According to HSE06@PBE, the (100) orthorhombic ZrO2 surface in Pca21 (thickness t = 5.3 Å) (remark: doubtful: the cells may differ in a second way, such as a distortion that only some of them made, so their differences needn't come from the stated change) has a calculated band gap of 5.6 eV. Experimentally, bulk ZrO2 (phase not stated) has a band gap of 5.8 eV (indirect).
At the RPBE level, YFeNiSi2 in I-4m2 shows a density of states within about 0.2 eV of the Fermi energy of 0.600 states/eV per atom.
According to DFT-PBE, orthorhombic In2AlP2Sb in Imm2 has an electron band mass of 0.07 m_e.
According to DFT-PBEsol, the (100) orthorhombic CoPd surface in Pmmn (thickness t = 7.9 Å) has a surface energy γ of 2.1 J/m2.
According to DFT (r2SCAN), the (10-10) hexagonal ReB2 surface (thickness t = 5.0 Å) (remark: doubtful: it includes the strain energy of another functional's geometry) has a surface energy γ of 3.2 J/m2.
According to DFT-PBEsol, rhombohedral GaInS3 in R-3 has a formation energy per atom of -0.6 eV/atom.
According to DFT-PBEsol, Cd3HgTe4 in P-43m has a θD from elastic constants of 153.4 K.
According to DFT-PBE, a neutral La vacancy in rhombohedral LaAlO3 in R-3c (40-atom cell) has an average outward displacement of the defect's nearest neighbors of 0.090 angstrom and a maximum atomic displacement in the host lattice of 0.253 angstrom.
At the DFT-PBEsol level, the (100) orthorhombic HfZrO4 surface in Pmmn (thickness t = 7.1 Å) shows an ionization potential (IP) of 5.8 eV.
According to MACE-MPA-0 (machine-learned potential), hexagonal Nb2GaC in P63/mmc has a cell volume per atom of 15 Å³ per atom.
At the optB86b-vdW level, HfTaS2Te2 in P2/m (remark: doubtful: it includes the strain energy of another functional's geometry) shows a formation energy per atom of -1.0 eV/atom.
At the DFT-PBE level, the (100) orthorhombic MoGeSi surface in Pmn21 (thickness t = 6.7 Å) (remark: doubtful: it includes the strain energy of another functional's geometry) shows a surface energy γ of 2.0 J/m2.
According to DFT-PBE, Zr2Pt2GeSi in R3m has an electron band mass of 1.16 m_e.
At the r2SCAN+D3(BJ) level, rhombohedral ZnInAlO4 in R3m shows a cell volume per atom of 11 Å³ per atom.
According to DFT-PBE, As substituting for Se (next to 3 Bi and 3 Sb) in a sheet of GeBiSbSe4 (1 in 16) (remark: doubtful: the moment doesn't fit the electron count, so bands are partly filled on this k-mesh) has a calculated highest occupied to lowest unoccupied eigenvalue gap of 0.000 eV.
According to DFT-PBEsol, a Vac_Se^{0} center in trigonal Se in P3221 (periodic cell with 27 atoms) has an average outward displacement of the defect's nearest neighbors of -0.208 angstrom and a maximum atomic displacement in the host lattice of 0.253 angstrom.